With PBEsol, we obtain for Cs2K2HgSb2 in R-3m a lowest q = 0 optical phonon frequency ν_opt (minus sign if imaginary) of 20.24 cm^-1.
Calculations on Nb4InC2Se in P-6m2, hexagonal with PBEsol yield a lowest q = 0 optical phonon frequency ν_opt (minus sign if imaginary) of 76.78 cm^-1.